Calculated properties

At the r2SCAN level, a Si dangling bond (backed by three Si) with B in place of the Si near the interface of nitrided SiO2 on Si(001) (1.4 Å into the Si from interface 1) (remark: one site in one model; shallow levels aren't counted) shows a stable charge with the Fermi level at the VBM of Si of 0.00 e and a stable charge with the Fermi level at the CBM of Si of -1 e.